DFT results

underdense amorphous InGaZnO4 of density 5.24 g/cm³, Ga atom (bonded to 4 O; 2.70 Å from the defect) at interstitial H (charge -1; as H on metal; nearest metals Zn at 1.6 Å, Zn at 2.6 Å, Ga at 2.7 Å, Zn at 3.1 Å and In at 3.1 Å)
functional: LAK on r2SCAN geometries
remark: such values missed their lab check; a learned potential made the glass; usually not the lowest form at this charge
⁷¹Ga quadrupole coupling C_Q (eQV_zz/h): 18.2 MHz

amorphous Ga2O3, Ga atom (bonded to 4 O; 3.76 Å from the defect) at an O vacancy holding one H (charge +1; as H on metal; the missing O was bonded to 4 Ga; nearest metals Ga at 1.8 Å, Ga at 2.1 Å, Ga at 2.2 Å, Ga at 2.3 Å and Ga at 3.4 Å)
functional: r²SCAN
remark: such values missed their lab check; a learned potential made the glass
⁷¹Ga quadrupole coupling C_Q (eQV_zz/h): 23.4 MHz
quadrupole asymmetry parameter η: 0.33